DFT results

* Cu₂ZnSnSeS₃ (space group P1, No. 1), (11-1) slab, terminated by SnS₂ over Cu: r2SCAN WF 5.26 eV
* ErAgPb (space group P-62m, No. 189), (0001) slab, terminated by Er₃Pb over Ag₃Pb₂: r2SCAN WF 3.78 eV
* PbSe₂ (space group I4/mcm, No. 140), (112) slab, terminated by Se over Pb₂Se₂: r2SCAN+rVV10 WF 4.49 eV
* Chevrel-phase YMo₆Se₈, (11-20) slab, terminated by a half-occupied layer of Se over a half-occupied layer of Se and Mo: r2SCAN WF 5.15 eV